First-principles data

compound & case & functional & nearest-neighbour Al_ads–Cu_surf distance [Å] & shortest adsorbate-surface Al-Al bond length [Å] & nearest-neighbour O_ads–Al_surf distance [Å] & nearest-neighbour C_ads–Al_surf distance [Å] & internal Al-C bond length of the adsorbate [Å] & longest C-C bond length in the adsorbate [Å] \\
\hline
Al(CH3CH(CH2)CH3)(hfac) adsorbed on Al/Cu-terminated θ-CuAl2(101) & hfac: hexafluoroacetylacetonate & rev-vdW-DF2 & 2.41 & 2.98 & 1.95 & 2.15 & 1.97 & 1.54 \\